HSE06 run on (10-10) Sn2Pd4YMg surface in R-3m, 6.7 Å slab finished: DOS near E_F (about ±0.2 eV) = 0.383 states/eV per atom